First-principles data

MACE-MPA-0 (machine-learned potential) run on magnesium tantalum nitride (Mg2TaN3) in C2/c finished: average volume per atom = 12.4 Å3/atom